First-principles data

When BAl3AsSb3 (P3m1, No. 156) is calculated with PET-OMat-S (machine-learned potential) (remark: without LO-TO splitting), the highest zone-center phonon is 514 cm⁻¹.
When NpSi3 (P4/mmm, No. 123) is calculated with DFT (LDA), the formation energy is -0.25 eV per atom.
When CoPt3Ni4 (C2/m, No. 12) is calculated with HSEsol, the density of states within about 0.2 eV of the Fermi level is 0.324 states/eV per atom, the spin polarisation near the Fermi level is -24.40 % and the largest spin moment on one atom is 2.220 μB.
When BaZnPb2 (I4/mmm, No. 139) is calculated with DFT (LDA), the density of states within about 0.2 eV of the Fermi level is 0.508 states/eV per atom.